DFT results

Crystal, Case, Method, Result
clean Mo(110) surface, "C atom (bonded to H and 2 C, and to Mo of the surface) of intact adsorbed acetylacetone (enol), adsorbed at an areal density of 0.89/nm²", r2SCAN on r2SCAN+rVV10 geometries, "Bader charge of C (ground state) -0.17 e; Bader charge of C (with the core hole, counting its charge) -1.27 e; adsorbate's gain of Bader electrons with the core hole (which overstates the charge transfer) 0.84"
free pair of neutral scandium and rubidium atoms, "unrestricted formalism, lowest electronic state obtained", scalar-relativistic r2SCAN, expectation value of S² (0.25 Å apart) 2.02; expectation value of S² (0.3 Å apart) 2.01; expectation value of S² (0.35 Å apart) 2.02; expectation value of S² (0.4 Å apart) 0.00; expectation value of S² (0.45 Å apart) 0.00; expectation value of S² (0.5 Å apart) 0.00